| formula | symmetry | theory | electron effective mass [mₑ] |
|---|---|---|---|
| TlTeS | P1, no. 1 | rev-vdW-DF2 | 0.21 |
| LiSbSe₂ | R3̄m, no. 166 | GAM | 0.18 |
| SrGeAs₂O₈ | C2/m, no. 12 | r2SCAN meta-GGA | 0.45 |
| MgCd₃As₈ | C222, no. 21 | GLLB-SC | 0.24 |